Computed values

crystal & space group & case & theory & remark & result \\
\hline
Cd$_{2}$SnSe$_{2}$Te & No. 139 & - & r²SCAN & - & density of states within about 0.2 eV of the Fermi level 0.182 states/eV per atom \\
Al1 O6 Sb2 Ti1 & I4/m & pressure: 12 GPa & MS2 & - & density of states within about 0.2 eV of the Fermi level 0.272 states/eV per atom \\
IrCoNiSi$_{6}$ & No. 107 & - & BLYP & - & density of states within about 0.2 eV of the Fermi level 0.282 states/eV per atom \\
W$_{3}$Mo$_{2}$ & No. 12 & (001) in-plane biaxial strain of +1.6% & r²SCAN & - & density of states within about 0.2 eV of the Fermi level 0.471 states/eV per atom; energy relative to the unstrained cell 13.03 meV/atom; mean in-plane stress, positive in tension 8.256 GPa \\
LuLaTe$_{6}$ & - & free-standing 2D crystal, +0.75% in-plane biaxial strain & vdW-DF-C09 & doubtful & density of states within about 0.2 eV of the Fermi level 0.291 states/eV per atom \\
Rh$_{2}$Se$_{3}$ & No. 167 & under an applied pressure of 1.5 GPa & optB88-vdW & doubtful & density of states within about 0.2 eV of the Fermi level 0.207 states/eV per atom \\
fluorite-type LuH$_{2}$ & No. 225 & (001) in-plane biaxial strain of -3% & rSCAN & - & density of states within about 0.2 eV of the Fermi level 0.179 states/eV per atom; mean Fermi velocity 7.730 10⁵ m/s \\
double perovskite Ba$_{2}$LiOsO$_{6}$ & - & (111) in-plane biaxial strain of +0.75% & GGA-PBEsol & - & density of states within about 0.2 eV of the Fermi level 0.504 states/eV per atom \\